First-principles data

When an In atom (bonded to 5 O; 3.89 Å from the defect) at an O vacancy (charge 0; the missing O was bonded to 1 In and 2 Ga; nearest metals Ga at 1.7 Å, Ga at 2.0 Å, In at 2.4 Å, In at 2.9 Å and Ga at 3.7 Å) in amorphous In-Ga oxide (In:Ga = 2:1) is calculated with LAK on r²SCAN geometries (remark: such values missed their lab check, which had only other elements; a learned potential made the glass; it may ionize in a larger cell), the quadrupole coupling C_Q of ¹¹⁵In is 176 MHz.